Computed values

Within ωB97X-D3(BJ), the pre-reactive complex for the protonolysis reaction NbF5 + HCOOH → Nb(HCOO)F4 + HF in the gas phase (singlet) is found to have a separation of the hydrogen and fluorine atoms between which the reaction forms a bond of 1.64 Å and a Mayer bond order of the H–F bond formed in the reaction of 0.09.